Simulation summary

Task: estimate the PW91 result for Y3Sc2InN6 [P3m1, trigonal] ((0001) biaxial strain, ε = -0.5%).
Answer: calculated direct gap Eg,dir 1.000 eV

Task: estimate the r²SCAN result for KTl2VF6 [P-1, triclinic].
Answer: calculated Eg sampled on the k-grid (possibly larger than the full-zone gap, set to 0 when less than 0.1 eV) 1.04 eV